Computed values

Crystal  Space group  System  Theory  Remark  Result
NiCuTe  F4̄3m  under 20 GPa pressure  LDA  without LO-TO splitting  maximum zone-center phonon frequency (no LO-TO splitting) 292 cm⁻¹
In4NSbPAs  Cm  -0.75% uniaxial strain along [010]  r2SCAN  -  strain energy 0.378 meV per atom; applied uniaxial stress (σ > 0 for tension) -0.606 GPa
Ge₅Si₂C  P3m1  -  HSE06  without LO-TO splitting  maximum zone-center phonon frequency (no LO-TO splitting) 755 cm⁻¹
Mg₂Zn₂S₃Te  R3m  -  PBEsol  doubtful: the gap is so narrow that the bands may be inverted  electron effective mass m* 0.16 m0
GeSn₄SeTe₄  I4mm  -  r²SCAN+rVV10  -  computed minimum direct band gap 0.411 eV
In₂BP₃  I4̄m2  -  PBEsol  -  volume per atom 20.0 Å^3/atom
Ba₂AgP  R3̄m  -  PBEsol  -  volume per atom 36.8 Å^3/atom
TlSiS₃  P3̄1m  +1% (0001) biaxial strain  rVV10  -  strain energy 1.480 meV per atom; average in-plane stress (tensile positive) 0.996 GPa
Ga₂AlN₂As  Cm  -  r2SCAN  -  density of electronic states g(E) within roughly 0.2 eV on either side of the Fermi level 0.023 states/eV per atom; Hill shear modulus 81.73 GPa; Young's modulus E in the Hill approximation 204.6 GPa; ν (Hill average) 0.252; calculated Vickers hardness (empirical relation) 12.34 GPa; polycrystalline longitudinal elastic wave velocity v_l 6.834 km s⁻¹
Hg₅Se₄Te  R3m  +2.4% strain applied along the [0001] axis  r²SCAN+D3(BJ)-ATM  -  volume per atom 30.6 Å^3/atom
Rb₂CaCl₂I₂  I4/mmm  -  LDA  -  elastic stiffness coefficient c13 7.38 GPa; elastic stiffness coefficient c33 37.28 GPa; elastic stiffness coefficient c44 4.14 GPa; ν (Hill average) 0.304; polycrystalline longitudinal elastic wave velocity v_l 3.054 km s⁻¹; polycrystalline transverse sound velocity 1.620 km s⁻¹
MgZn₅S₄Se₂  P3m1  +1% (0001) biaxial strain  PBEsol  -  strain energy 1.728 meV per atom; average in-plane stress (tensile positive) 1.317 GPa
BaSrCa2Bi2O  I4mm  -  MS2  -  electron effective mass m* 0.14 m0
La₃As₂P  P3̄m1  -  HSEsol  -  bulk modulus B_0 76 GPa
Hg3GeO4  P1  -  rVV10  -  volume per atom 18.2 Å^3/atom
ReTe₂  P6̄m2  -  r²SCAN+rVV10  -  ΔE_f 0.19 eV/atom